Computed values

amorphous SiO2 with 4.1 OH per nm², band of the O-H stretch of hydrogen-bonded OH bonded to Si (the highest in wavenumber of 3 such; one mode per cell) at the reacting site after the step O-H* + SiMe3(OEt) → O-SiMe2(OEt)* + CH4, 1.5 nm² cell by DFT (PBEsol) (remark: not checked against measurements; one small patch, and a learned potential made the glass; the product may have lower forms; rough, from few k-points) -> infrared intensity (per cell, summed over both in-plane directions) 790 km/mol